Computed values

Within r2SCAN+D4, SbS (space group P-3m1) is found to have a net spin moment of 0.00 μ_B/atom. Within r2SCAN+rVV10, palladium selenate (space group C2/c) is found to have a formation energy per atom of -0.57 eV per atom.